Calculated properties

Task: estimate the DFT-r2SCAN result for Ca6Pb2NF in Fm-3m.
Answer: enthalpy of formation -1.41 eV per atom

Q: What does PET-MAD-S 1.6 (machine-learned potential) give for Hf2 N4 W1 Zr1 in Pmm2, No. 25?
A: The enthalpy of formation is -1.49 eV per atom.

Task: estimate the DFT-PBEsol result for Mn4Pd3Pt in P4/mmm (remark: not the ground state).
Answer: enthalpy of formation -0.11 eV per atom

Task: estimate the DFT-PBEsol result for Cl4 In1 Na2 Tl1 in P2/m, No. 10.
Answer: enthalpy of formation -1.34 eV per atom

Task: estimate the SevenNet-l3i5+D3(BJ) (machine-learned potential) result for Nb2 Sb3 Ta1 in Imm2, No. 44.
Answer: enthalpy of formation -0.13 eV per atom

Q: What does DFT-r2SCAN give for La2 Mg1 N1 Zn1 in P4/mmm, No. 123?
A: The enthalpy of formation is -0.67 eV per atom.

Q: What does TPSS give for Sb1 Sc2 Se1 in P4/mmm, No. 123?
A: The enthalpy of formation is -1.33 eV per atom.

Q: What does DFT-PBEsol give for AgMg2GaO4 in I-42m?
A: The enthalpy of formation is -1.92 eV per atom.

Q: What does RPA@r2SCAN give for PdAg in P-6m2?
A: The enthalpy of formation is -0.07 eV per atom.

Task: estimate the SOGGA11 result for Ba3 O9 W2 in R-3m, No. 166 (remark: doubtful: it includes the strain energy of another functional's geometry).
Answer: enthalpy of formation -2.28 eV per atom

Task: estimate the optB88-vdW result for MgHg7SSe7 in P3m1 (remark: doubtful: it includes the strain energy of another functional's geometry).
Answer: enthalpy of formation -0.26 eV per atom

Task: estimate the DFT (LDA) result for In1 Pt2 Zn1 in Pmmm, No. 47.
Answer: enthalpy of formation -0.47 eV per atom

Q: What does DFT-PBEsol give for CuCNO in P63mc?
A: The enthalpy of formation is -0.12 eV per atom.

Q: What does PET-OMAD-S (machine-learned potential) give for ordered In0.5Ga0.5Sb in P3m1, No. 156?
A: The enthalpy of formation is -0.08 eV per atom.

Task: estimate the DFT-HSE06 result for O4 Si1 Zn2 in I-42m, No. 121 (remark: doubtful: it includes the strain energy of another functional's geometry).
Answer: enthalpy of formation -2.18 eV per atom
Experimentally, O4 Si1 Zn2 (R-3) has a formation enthalpy of -1636.7 kJ/mol (298 K).

Q: What does DFT-PBEsol give for Mo2 N3 Zr1 in R32, No. 155?
A: The enthalpy of formation is -0.87 eV per atom.

Q: What does MACE-MPA-0 (machine-learned potential) give for Ag1 Bi1 Li2 S4 in I-42m, No. 121?
A: The enthalpy of formation is -0.49 eV per atom.

Q: What does DFT-HSE06 give for N4 Nb1 Ti1 Zr2 in P3m1, No. 156?
A: The enthalpy of formation is -1.60 eV per atom.

Task: estimate the DFT-HSE06 result for In1 La1 Mg1 Sc1 in F-43m, No. 216.
Answer: enthalpy of formation -0.37 eV per atom

Task: estimate the rMS-RPBEl result for TiCrRu4Ir2 in Cmmm.
Answer: enthalpy of formation -0.21 eV per atom

Task: estimate the RPA@r2SCAN result for Co2 Nb1 Ru1 in P4/mmm, No. 123 (remark: doubtful: it includes the strain energy of another functional's geometry).
Answer: enthalpy of formation -0.09 eV per atom

Task: estimate the r2SCAN+rVV10 result for Mg5 Sb4 Sr1 in P-3m1, No. 164 (remark: doubtful: it includes the strain energy of another functional's geometry).
Answer: enthalpy of formation -0.69 eV per atom

Q: What does DFT-r2SCAN give for Nb8 Ni3 Ru1 in C2/m, No. 12?
A: The enthalpy of formation is -0.09 eV per atom.

Q: What does PET-OMat-S (machine-learned potential) give for Ge4C in C2/m?
A: The enthalpy of formation is 0.37 eV per atom.